DFT results

MoReSe4, atomically thin sheet by PBE -> work function 4.30 eV
MnGaAlS4, sheet, +1.5% uniaxial strain in its plane, at right angles to a shortest lattice vector by PBE (remark: doubtful) -> work function 3.65 eV
TaSnSe4, sheet by PBEsol -> work function 5.29 eV
HfPtS2Te2, atomically thin sheet, uniaxial strain of -0.75% parallel to the shortest primitive vector by PBE -> work function 4.55 eV
PdTa2S4Se2, atomically thin sheet by LDA -> work function 5.80 eV
WVS2Te2, sheet by PBEsol (remark: doubtful) -> work function 4.73 eV
SnVS2Se2, sheet, on the lattice of SnHfS2Se2 by PBEsol -> work function 5.83 eV
CoC2N2S2, atomically thin sheet, in-plane strain: +1%, biaxial by LDA -> work function 4.67 eV